Simulation summary

Within r²SCAN, TiRh2Be (space group Fm-3m) is found to have a bulk modulus of 222 GPa. Within r²SCAN, purple bronze TlMo6O17 is found to have a bulk modulus of 66 GPa. Within r2SCAN+U, F16 Mn24 O32 Pb1 Si7 (space group Cm) is found to have a bulk modulus of 113 GPa. Within PBEsol, TiV5C4 (titanium vanadium carbide) (space group C2/m) is found to have a bulk modulus of 239 GPa. Within PBEsol, Ti3MoC3 (space group Cmcm) is found to have a bulk modulus of 249 GPa. Within r²SCAN, Pr2Al3Si (praseodymium aluminum silicide) (space group Pmm2) is found to have a bulk modulus of 75 GPa. Within r²SCAN, LuSnF7 (lutetium tin fluoride) (space group P21/c) is found to have a bulk modulus of 58 GPa. Within r²SCAN, ZrRhP (zirconium rhodium phosphide) (space group Pnma) is found to have a bulk modulus of 210 GPa. Nd3TlN (space group Pm-3m) was studied in r²SCAN, where its bulk modulus equals 81 GPa. Within r²SCAN, LaAu2Si2 (lanthanum gold silicide) (space group I4/mmm) is found to have a bulk modulus of 117 GPa. Mg4CdSe5 (magnesium cadmium selenide) (space group Cmc21) was studied in r²SCAN, where its bulk modulus equals 50 GPa. Within r²SCAN, Ba2CuO4 (barium copper oxide) (space group I4/mmm) is found to have a bulk modulus of 99 GPa.